PBE+U predicts that K$_{3}$Ni$_{2}$F$_{9}$ (P6$_{3}$/mmc, hexagonal) has a cell parameter a of 5.850 Å and a c lattice constant of 14.37 Å. r²SCAN gives Cd$_{3}$Se$_{2}$Te (P3m1, trigonal) a cell parameter a of 4.438 Å, a c lattice constant of 10.87 Å, a density of 5.579 g cm⁻³ and a ⟨d$_{NN}$⟩ of 2.683 Å.